DFT results

| Crystal | Symmetry | Case | Theory | Result |
|---|---|---|---|---|
| NpN | Fm-3m | (001) surface, 9.6 Å film | DFT (PBEsol) | mean distance to the nearest neighbour 2.325 Å; distance between the film's outermost nuclei 7.110 Å; shortest distance between two atoms 2.285 Å |
| PtSn4S8Se2 | Cm, #8 | nanosheet, 2 layers | r2SCAN+D3(BJ) | mean distance to the nearest neighbour 2.524 Å; height between the outermost atoms 9.322 Å; mean spacing of the layers 5.977 Å |